{"compound": "W2MoSi6", "space_group": "C222", "method": "DFT (PBEsol)", "calculated highest occupied to lowest unoccupied eigenvalue gap [eV]": 0.000}
{"compound": "SnSi5C6", "space_group": "P3m1", "system": "neutral C_i, calculated in a cell of 36 atoms", "method": "DFT (PBE)", "calculated highest occupied to lowest unoccupied eigenvalue gap [eV]": 0.146}
{"compound": "SnSi7", "space_group": "P-43m", "system": "neutral Vac_Sn, calculated in a cell of 32 atoms", "method": "r2SCANh", "calculated highest occupied to lowest unoccupied eigenvalue gap [eV]": 0.000}
{"compound": "Ga5As3Sb2", "space_group": "Cm", "system": "neutral Vac_Sb (site 2 of 2), calculated in a cell of 30 atoms", "method": "revPBE+D3(BJ)", "calculated highest occupied to lowest unoccupied eigenvalue gap [eV]": 0.000}
{"compound": "Sn5SiGe6", "space_group": "P3m1", "system": "As_Ge (site 5 of 6), 5.56% As substitution", "method": "DFT (PBEsol)", "calculated highest occupied to lowest unoccupied eigenvalue gap [eV]": 0.000}
{"compound": "Sn2Ge5Si", "space_group": "I-4", "system": "P_Si, substitution level 1/4", "method": "revPBE", "calculated highest occupied to lowest unoccupied eigenvalue gap [eV]": 0.000}
{"compound": "Ge2STe", "space_group": "Cm", "system": "neutral Vac_Te, -2% biaxial strain in the (100) plane (hexagonal {0001}), 36-atom supercell", "method": "hybrid DFT (HSE06)", "remark": "doubtful: the step to a band edge, which was taken from another method's bands, may not hold here", "calculated highest occupied to lowest unoccupied eigenvalue gap [eV]": 0.000}
{"compound": "InGaPAs", "space_group": "R3m", "system": "O_P (next to 1 Ga and 3 In), substitution level 1/8", "method": "DFT (LDA)", "calculated highest occupied to lowest unoccupied eigenvalue gap [eV]": 0.000}
{"compound": "vacancy-ordered double perovskite Rb2SnCl6", "system": "neutral Cl_Sn, calculated in a cell of 36 atoms", "method": "PBE+D3(BJ)", "calculated highest occupied to lowest unoccupied eigenvalue gap [eV]": 0.560}
{"compound": "SnSeO4", "space_group": "Pnma", "system": "Fe_Sn, substitution level 1/4", "method": "HSEsol", "calculated highest occupied to lowest unoccupied eigenvalue gap [eV]": 2.814, "total spin magnetic moment of the cell [μB]": 4, "largest on-site spin moment [μB]": 3.295}
{"compound": "YSc4N5", "space_group": "Immm", "method": "DFT (PBEsol)", "calculated highest occupied to lowest unoccupied eigenvalue gap [eV]": 0.000}
{"compound": "MgSc2Se4", "space_group": "I41/amd", "system": "Cl_Se, substitution level 1/16", "method": "PBE0", "calculated highest occupied to lowest unoccupied eigenvalue gap [eV]": 0.000}